We ran harmonic transition-state theory on r2SCAN+rVV10//rev-vdW-DF2 on the reaction Ru(acac)2(CO)2* → Ru(acac)2(CO)* + CO* on Ru(0001) precovered with 7.5 O per nm² (1.59 nm² cell, acac: acetylacetonate) (remark: the same calculation in rev-vdW-DF2 missed its lab check on clean surfaces' barriers; any barrier to entering the layer is left out; may be too fast, as any rise to the separated fragments isn't counted) and found that its log₁₀ of the reaction probability per gas-surface collision at 300 °C, without blocking by the layer is 0.0.

We ran harmonic transition-state theory on r2SCAN+rVV10//rev-vdW-DF2 on MoO2Br2(ads) → MoO2Br(ads) + Br(ads) on Mo(110) at a B precoverage of 23.2 nm⁻² (surface cell area 1.12 nm²) (remark: the same calculation in rev-vdW-DF2 missed its lab check on clean surfaces' barriers; the saddle has no imaginary mode on a rigid slab; may be too fast, as any rise to the separated fragments isn't counted) and found that its log10 of the reactive uptake coefficient per gas-surface collision at T = 300 °C is 0.0.